{"compound": "CaBa2As2", "space_group": "Cmc2_1", "system": "+3.6% biaxial strain in the (001) plane", "method": "PBE+D3", "computed min. direct gap [eV]": 1.127}
{"compound": "ZrWS3Se", "space_group": "P3m1", "system": "-2.4% biaxial strain in the (0001) plane", "method": "GFN1-xTB (tight binding)", "remark": "doubtful: it relaxed to a cell whose proportions differ from the given one's by over 8%", "computed min. direct gap [eV]": 0.407}